DFT results

We ran rVV10 on hexagonal cadmium selenide and found that its energy of formation is -0.57 eV/atom. Experiment gives it a formation enthalpy of -141.9 kJ/mol (α, 298.15 K, from vapour pressure at 813-1013 K, Knudsen effusion).
When CoP (cobalt monophosphide) [Pnma] is calculated with DFT (PBEsol), the lattice constant a is 5.003 Å, the lattice constant b is 3.231 Å and the lattice constant c is 5.471 Å. Measurements on it find a = 5.6 Å (oP8, on the paper's own axes).